Computed values

O/Hf(0001) (ε = -2%)
functional: RPA (VASP, free layers: 2, layers: 4)
adsorption energy of oxygen on increasing the coverage from 1/2 to 1 ML: -5.03 eV

oxygen adlayer on Os(0001) with the second metal layer replaced by Ru
functional: HSE06 (VASP, free layers: 2, k points: 12, layers: 4)
adsorption energy of oxygen on increasing the coverage from 1/2 to 1 ML: -1.42 eV

oxygen on Os(0001) at +0.5% strain
functional: BEEF-vdW (Quantum ESPRESSO, free layers: 2, layers: 4)
adsorption energy of oxygen on increasing the coverage from 1/2 to 1 ML: -1.40 eV

oxygen on Al_ML/Os/Pd(111)
functional: RPA (VASP, free layers: 2, k points: 16, layers: 4)
adsorption energy of oxygen on increasing the coverage from 1/2 to 1 ML: -5.31 eV

oxygen on a monolayer of Ru on Ru on Pd(111) at +4% strain
functional: the mean of r²SCAN and BEEF-vdW
adsorption energy of oxygen on increasing the coverage from 1/2 to 1 ML: -2.03 eV
energy of interchanging the first and second layers of the O-covered surface: 0.00 eV/atom